{"compound": "rock-salt YSe", "space_group": "Fm-3m", "system": "no spin", "method": "DFT-r2SCAN", "calculated density [g/cm^3]": 5.84, "cohesive energy per atom [eV/atom]": 5.33, "D(EF) [per eV per atom]": 0.498}
{"compound": "Zn2FeInTi2P6O24", "space_group": "R3", "method": "r2SCAN+U", "calculated density [g/cm^3]": 3.63, "E_compound − E_competing phases [meV/atom]": 25}
{"compound": "YCaIO6", "space_group": "P-31c", "method": "DFT-r2SCAN", "calculated density [g/cm^3]": 4.64, "E_compound − E_competing phases [meV/atom]": 37, "cohesive energy per atom [eV/atom]": 4.80}
{"compound": "ZrGe2", "space_group": "Fddd", "method": "DFT-r2SCAN", "calculated density [g/cm^3]": 7.24, "E_compound − E_competing phases [meV/atom]": 90, "cohesive energy per atom [eV/atom]": 5.02, "D(EF) [per eV per atom]": 0.33}
{"compound": "HgMg2Se3", "space_group": "Cc", "method": "r2SCAN+rVV10", "calculated density [g/cm^3]": 5.00, "E_compound − E_competing phases [meV/atom]": 29, "cohesive energy per atom [eV/atom]": 3.11}
{"compound": "AuP2", "space_group": "P21/c", "method": "DFT-r2SCAN", "calculated density [g/cm^3]": 7.48, "E_compound − E_competing phases [meV/atom]": 81, "cohesive energy per atom [eV/atom]": 3.45}
{"compound": "PdCa3Ge3", "space_group": "C2/m", "method": "r2SCAN+rVV10", "calculated density [g/cm^3]": 4.73, "E_compound − E_competing phases [meV/atom]": -8, "cohesive energy per atom [eV/atom]": 4.13, "D(EF) [per eV per atom]": 0.29}
{"compound": "β-Mo2N", "method": "DFT-r2SCAN", "calculated density [g/cm^3]": 9.53, "E_compound − E_competing phases [meV/atom]": 44, "cohesive energy per atom [eV/atom]": 5.67, "D(EF) [per eV per atom]": 0.68, "expt.": "density = 9.3 g/cm³ (β, tetragonal)"}
{"compound": "Os2TaAl", "space_group": "Fm-3m", "method": "DFT-r2SCAN", "calculated density [g/cm^3]": 16.49, "E_compound − E_competing phases [meV/atom]": -185, "cohesive energy per atom [eV/atom]": 7.60, "D(EF) [per eV per atom]": 0.03}
{"compound": "LaAgOS", "space_group": "P4/nmm", "method": "r2SCAN+rVV10", "calculated density [g/cm^3]": 6.62, "E_compound − E_competing phases [meV/atom]": -28, "cohesive energy per atom [eV/atom]": 5.59, "expt.": "density = 6.3 g/cm³ (directly measured, not from X-ray cell, measured density)"}
{"compound": "In2Pt3Ba", "space_group": "P6/mmm", "method": "DFT-r2SCAN", "calculated density [g/cm^3]": 11.54, "cohesive energy per atom [eV/atom]": 4.64, "D(EF) [per eV per atom]": 0.277}
{"compound": "Zr4N3", "space_group": "C2/m", "method": "DFT-r2SCAN", "calculated density [g/cm^3]": 6.97, "cohesive energy per atom [eV/atom]": 7.01, "D(EF) [per eV per atom]": 0.359}